compound; case; theory; remark; result
the reaction CHCHCCCH* → C2H2* + CHCC* on Co/Si-terminated CoSi2(110); -; optB88-vdW//rev-vdW-DF2; "the same calculation in rev-vdW-DF2 missed its lab check; the surface itself rearranges"; barrier height from the adsorbed reactant to the transition state 1.66 eV
W(CH₃)₆* → W(CH₃)₅* + CH₃* on tetragonal WSi₂(112) (Si-terminated) with 7.2 H/nm² preadsorbed; supercell area of 1.24 nm²; rev-vdW-DF2; this method missed its lab check on clean surfaces' barriers; "barrier height from the adsorbed reactant to the transition state 0.79 eV; transition-state energy relative to that on the clean surface, both referenced to the gas phase 0.59 eV"
(CH₃)₃CNH₂(ads) → CH₃C(CH₂)(CH₃)NH₂(ads) + H(ads) on Mo(110) at a Cl precoverage of 8.0 nm⁻²; supercell area of 1.12 nm²; optB88-vdW//rev-vdW-DF2; "the same calculation in rev-vdW-DF2 missed its lab check on clean surfaces' barriers; the layer rearranges into a higher form than its reference, and a lower one may exist; the barrier may be too high, as the path starts above the reactants' lowest state"; barrier height from the adsorbed reactant to the transition state 1.50 eV
reaction Ru(cyclo[CH2CHCHCHCHCH])(PhEt)* → Ru(PhEt)* + cyclo[CH2CHCHCHCHCH]* on Ru(10-11); PhEt: ethylbenzene; optB88-vdW//rev-vdW-DF2; "the same calculation in rev-vdW-DF2 missed its lab check; an adsorbate's ring lies on the surface, and has nearly left its metal; the saddle is mainly another motion than the bond's breaking"; barrier height from the adsorbed reactant to the transition state 0.29 eV